[B3LYP-D4/C-PCM] second transition state in the aqueous cleavage of the Si-N bond of Si(NH2)F2-N(SiH3)2 (a cluster model of silicon nitride) by water, 3 further explicit waters, in pure water, associative path; at this point: 3 H transfers: Si–N_LG distance (LG: leaving group) = 1.758 Å, modulus of the imaginary frequency ωi = 462 1/cm
[r2SCAN-D4/SMD//B3LYP-D4] aqueous cleavage of the Sn-O bond of Sn(CH3)(OH)2-OSn(OH)2CH3 (a cluster model of a tin-oxo resist) by acid hydrolysis with H3O⁺, hydrolysis in 1 M etchant with 3 extra explicit solvent waters (remark: this method missed its lab check; includes the metal's uptake of water; the metal may hold too few waters; forms with a further bridge, which can be much lower, were left out): ΔGRC relative to isolated reactants (T = 25 °C) = -31.0 kJ mol⁻¹, ΔGPC relative to isolated reactants (T = 25 °C) = -20.2 kJ mol⁻¹
[RPBE//r2SCAN+rVV10] initially bare m-ZrO2(-111) at an oxygen replacement density of 3.0 nm⁻², with 2 Br taking the place of each O, reaction O(surface) + Br2(g) → 2 Br(surface) + 1/2 O2(g), 1.33 nm² supercell (remark: not checked against measurements): mean reaction energy between zero coverage and this coverage = 0.65 eV
[LDA] zinc blende GaN with Mg on 25% of the cation sites and Si on 25% of the cation sites, stress-free, one quasi-random Ga24Mg12Si12N48 cell (remark: not checked against measurements): a-axis length = 4.419 Å
[HISS] oxygen vacancy (V_O) in amorphous indium gallium zinc oxide with In:Ga:Zn = 1:3:6, site average (remark: a learned potential made the glass; not checked against measurements; some of its traps are shallow in r2SCAN, and may ionise in a larger cell): E_CBM - E(2+/0) = 0.40 eV, energy separation EC − ET for the +2/0 transition, each charge state having made any downhill hop = 0.30 eV, ε(+2/0) below the CBM, with both charge states at the same site = 0.55 eV
[LAK + Boltzmann transport with a constant mean free path] Ni5Ga3 (space group Cmmm), r²SCAN geometry, c < a < b setting (remark: not checked against measurements): orbital MR (B ⊥ I, Bλ = 100 T nm, three-axis average) = 1.2 %, orbital MR (B ⊥ I, Bλ = 1000 T nm, three-axis average) = 28 %, orbital Δρ∥/ρ0 averaged over three axes at Bℓ = 100 T·nm = 0.46 %, orbital Δρ∥/ρ0 averaged over three axes at Bℓ = 1000 T·nm = 12 %
[r²SCAN] amorphous InGaO_x (In/Ga = 1/5), O atom (bonded to 3 Ga; 3.98 Å from the defect) at interstitial H (charge -1; as H on metal; nearest metals Ga at 1.5 Å, Ga at 2.5 Å, In at 2.5 Å, Ga at 3.0 Å and Ga at 3.2 Å) (remark: not checked against measurements; a learned potential made the glass; usually not the lowest form at this charge; includes a lasting rearrangement of the glass; without the cell's charged background, about 0.2 eV higher per unit of positive charge; with the core hole its sign may differ): O 1s binding energy shift in the initial-state approximation, relative to the O mean in the pristine film = 1.18 eV, O 1s binding energy shift in the initial-state approximation, relative to the same atom without the defect = 0.05 eV
[PBE0-D3(BJ)] gaseous AsMe2(NH2): r_min(As–C), centre to ligand = 1.955 Å, longest As-C bond length, centre to ligand = 1.967 Å, As-N bond length (central atom to ligand) = 1.856 Å, IAO atomic charge at the As center = 0.71 e, central-atom As charge from Bader charge analysis = 1.11 e
[detailed balance with unit sticking on r2SCAN+rVV10//rev-vdW-DF2] adsorbed SiCl3I on Si-terminated tetragonal MoSi2(112) (remark: the same calculation in rev-vdW-DF2 missed its lab check on binding energies): log10 of the desorption rate constant in s⁻¹ at 200 °C = 11.6, log10 of the desorption rate constant in s⁻¹ at 300 °C = 12.4, log10 of the desorption rate constant in s⁻¹ at 400 °C = 13.0
[r2SCAN+rVV10] amorphous SiO2 with 4.1 OH per nm², etch step (*O)2SiF2 + FNO(g) → (*O)SiF3 + *ONO (FNO breaking the Si-O back bond; once the site has reacted with 1 HF), at the Si that starts bonded to F at 1.57, F at 1.58, O at 1.60 and O at 1.61 Å, whose 1.61 Å bond breaks, 1.45 nm² cell (remark: this method missed its lab check on barriers; a lower path may exist; one patch of a glass that a learned potential made; one site of one small amorphous model; the surface is metastable, as it has a lower form): forward barrier from the adsorbed state = 0.42 eV, TS energy relative to isolated reactants = -0.10 eV, backward barrier = 0.38 eV
[DD-r2SCAN + one-dimensional multiphonon theory with HSE06 coupling] ordered Hf0.5Zr0.5O2 (space group Pc), manganese on the hafnium site, μ_tot(q = -1) = 4 μB, μ_tot(q = -2) = 5 μB (remark: such values missed their lab check badly, and real capture can be far faster): direct multiphonon electron capture cross-section at 300 K, charge state -1 = 9.2e-23 cm²
[r2SCAN+rVV10//rev-vdW-DF2] CNH2* → NH2* + C* on Si-terminated TaSi2(10-12) (remark: the same calculation in rev-vdW-DF2 missed its lab check; the surface itself rearranges): activation energy from the adsorbed reactant = 1.20 eV
[r2SCAN+rVV10//rev-vdW-DF2] O3 adsorbate on Ru(0001) precovered with acetylacetonate (acac) at an areal density of 2.5 nm⁻², 1.59 nm² cell, acac: acetylacetonate (remark: the same calculation in rev-vdW-DF2 missed its lab check on clean surfaces; includes a transfer of charge that depends on the cell, and is probably overstated; an adsorbed state may be short-lived; only a state on top of the layer, and a chemisorbed one may have been missed; it may split as it lands): adsorption energy ΔE_ads (exothermic negative) = -1.38 eV
[r2SCAN+rVV10] amorphous SiN:H network in which H makes up 20% of the atoms (Si44N62H26 cell), reaction Si-H + HF → Si-F + H2 of one molecule with one Si-H bond, at one 1.47 Å bond picked as typical, with the attacked Si bonded to H at 1.47, N at 1.74, N at 1.75 and N at 1.77 Å, and the leaving H to 1 Si, in the product (remark: the glass is a bond-switching model): d(Si–F) between the attacked atom and the F from the molecule = 1.60 Å
[rev-vdW-DF2//r2SCAN+rVV10] non-crystalline HfO2 with 6.7 surface OH groups per square nanometer, reaction [C4H12NSi]* + Ru(tmm)(CO)3 → [C4H12NSi]Ru(tmm)(CO)2* + CO (Ru(tmm)(CO)3 = tricarbonyl(trimethylenemethane)ruthenium) at a full inhibitor layer of bis(dimethylamino)dimethylsilane (bound by SiMe2(NMe2)2 + H* → SiC4H12N* + C2H7N; 1.7 per nm²), surface cell area 1.19 nm² (remark: not checked against measurements; one patch of a glass that a learned potential made): ΔE_rxn (separated reactants → adsorbed products) = 1.23 eV, ΔE_rxn (separated reactants → separated products) = 1.23 eV
[r2SCAN-D4//ωB97X-D3(BJ)] IrCl3 + SiH4 → IrH(SiH3)Cl3 (gas phase, oxidative addition) (remark: the same calculation in ωB97M-V missed its lab check on activation energies; spin-contaminated; a lower saddle may exist; strong spin-orbit coupling is left out): singlet TS enthalpy at 298 K with respect to the isolated reactants (step 2 of 2) = -97.5 kJ mol⁻¹
[r2SCAN+rVV10] zinc blende Al0.75Sc0.25N with compensating vacancies on 4.17% of the cation sites and compensating vacancies on 4.17% of the N sites, stress-free, one quasi-random Al34Sc12N46 cell: Sc effective coordination number = 3.8, average first-shell bond length of Sc = 2.073 Å, Al effective coordination number = 3.9, average first-shell bond length of Al = 1.897 Å, N effective coordination number = 3.7, average first-shell bond length of N = 1.924 Å
[RPBE//rev-vdW-DF2] the reaction NbCl5(g) + 13/4 SiH2Cl2(g) → NbSi2(s) + 5/4 SiCl4(g) + 13/2 HCl(g) (remark: this method missed its lab check, putting depositions too far uphill): ZPE-uncorrected reaction energy (electronic energies only) = 2.89 eV, reaction free energy at 200 °C with each gas at 1 bar = 0.96 eV, reaction free energy at 300 °C with each gas at 1 bar = 0.58 eV, reaction free energy at 400 °C with each gas at 1 bar = 0.20 eV
[rev-vdW-DF2] reaction CH3NCH* → CH3N* + CH* on Si/Ti-terminated C54-TiSi2(131) (axes a < b < c) (remark: this method missed its lab check; the surface itself rearranges): activation energy from the adsorbed reactant = 1.20 eV
[r2SCAN-D4//ωB97X-D3(BJ)] gas-phase EI fragmentation pathway ZrCl2(OH)2 + e⁻ → [ZrCl2(OH)]⁺ + OH + 2e⁻ (remark: not checked against measurements): thermochemical threshold Eth(0 K) = 12.61 eV
[HISS] a C vacancy with N in place of Si beside it near the interface of SiO2 on the polar faces of 4H-SiC, 3.8 Å into the 4H-SiC from interface 1, the Si face, (0001), of 4H-SiC against SiO2 (remark: one site in one model; the defect moves or rebonds away from this site; includes a wider rearrangement of the stack; a broken-symmetry spin state; the same calculation in HSE06 missed its lab check): 0/-1 trap level above the valence band edge of 4H-SiC = 2.09 eV
[r2SCAN on r2SCAN+rVV10 geometries] amorphous Si3N4 with 4.3 NH2 and 4.3 NH per nm², intact adsorbed butanal, coverage 0.86 per nm² (remark: one small patch, and a learned potential made the glass; the surface is metastable, as it has a lower form; at best metastable, as a reacted form is lower): vacuum level with the adsorbate relative to that of the adsorbate-free surface = -0.08 eV
[HSE06+rVV10 on r2SCAN+rVV10 geometries] one Ti atom on free-standing pristine graphene (remark: not checked against measurements; assumes that the spin changes freely): permeation barrier across the sheet, referenced to the landing site = 7.28 eV
[r2SCAN+rVV10] substitutional scandium at the Hf site in the 180° polarization domain wall lying on (100) in Pca2_1 HfO2, with the tetragonal pattern reversed and the polar layers in register, charge -1, defect at (0, 0, 0) of the non-polar parent's cell, one defect per 51 Å² of wall (remark: not checked against measurements; uncorrected for its images' field, which can attract the wall): Eb to the domain wall (positive if attractive) = 0.074 eV, absolute domain-to-domain energy difference of the defect = 0.000 eV
[r2SCAN+rVV10] H/Si(100)-(2×1) with H-Si-Si-H dimers, etch step F2(g) → F (on a further Si) + F (on the site's own Sn and its neighbour Si), with the surface's Sn-Si parted (the first reaction of F2 near the Sn-Si back bond of (*Si)2(*SiH)SnH; Sn in place of the reacting Si atom), cell area 1.18 nm² (remark: this method missed its lab check on barriers; another bond may react more easily; no saddle was found): Ea from the start of the path = 0.00 eV
[r2SCAN+rVV10] polar orthorhombic (Pca2_1) HfO2, Mo on 12.5% of cation sites, compensating cation vacancies on 6.25% of cation sites, σ = 0, one Hf26Mo4O64 SQS supercell, coherent polarization reversal with polar/spacer layer exchange: anion switching displacement relative to the cations (mean) = 0.479 Å, average dynamical charge per anion along the switching path = -1.86 e
[HISS] interstitial O in amorphous InGaZnO4 of low density (5.24 g/cm³), at a site where it rests at charge 0 as a peroxide ion, with O bonded to Ga at 1.89 Å, Zn at 2.11 Å, and O bonded to Ga at 1.93 Å, Zn at 2.18 Å, Fermi level at the conduction band minimum, against ½O2 (remark: a learned potential made the glass; not checked against measurements, and a related check on crystals missed; a single hole may be bound too weakly; one site in one model; a lower form of another sort isn't counted): defect formation energy E^f[X^q] for q = -1 = 0.04 eV
[CCSD(T)//ωB97X-D3(BJ)] electron-induced heterolytic cleavage SeBr(NH2) → Se(NH2)⁺ + Br⁻ in the gas phase (remark: not checked against measurements): thermochemical threshold Eth(0 K) = 7.29 eV
[LAK on r2SCAN geometries] non-crystalline In–Ga–Zn oxide with [In]:[Ga]:[Zn] = 2:2:1, Ga atom (bonded to 4 O at 1.83 to 1.93 Å), quenched sample no. 2, free of defects (remark: such values missed their lab check; a learned potential made the glass): C_Q (e²qQ/h) of ⁷¹Ga = 17.0 MHz
[HSE06-D3(BJ)//r2SCAN+rVV10] HfF4 in the amorphous phase, reaction Hf* + 4 F* + 4 HCl(g) → Hf vacancy + HfCl4(g) + 4 HF(g) at a top Hf atom (originally bonded to 6 F), 1.39 nm² supercell (remark: r2SCAN+rVV10 missed its lab check on which materials etch; one site of one small amorphous model): ΔE_rxn per atom removed (overall reaction) = 3.22 eV
[HSE06 on r2SCAN geometries] amorphous GaZnO_x (Ga/Zn = 1/5), O vacancy holding one H (charge 0; as H on metal; the missing O was bonded to 4 Zn; nearest metals Zn at 1.9 Å, Zn at 1.9 Å, Zn at 1.9 Å, Zn at 2.7 Å and Zn at 2.9 Å) (remark: not checked against measurements; a learned potential made the glass; it may ionize in a larger cell; this form is never the stable one in HSE06): rms width of the whole ESR spectrum from In, Ga and H hyperfine coupling = 2.8 mT, standard deviation σ of the entire In, Ga and H hyperfine pattern in ESR after removing the nucleus with the largest contribution = 2.1 mT, spin delocalization (participation ratio, fraction of the ~150-atom cell) = 0.049
[ωB97M-V//PBE0-D3(BJ)] gas-phase reaction Si(NEtMe)(OMe)3 → SiH(OMe)3 + MeN=CHMe (remark: not checked against measurements): reaction enthalpy at 298 K = 150.5 kJ mol⁻¹, Gibbs free energy change of the reaction at 298 K and 1 bar = 95 kJ mol⁻¹, Gibbs free energy change of the reaction at 500 K and 1 bar = 55 kJ mol⁻¹, Gibbs free energy change of the reaction at 700 K and 1 bar = 16 kJ mol⁻¹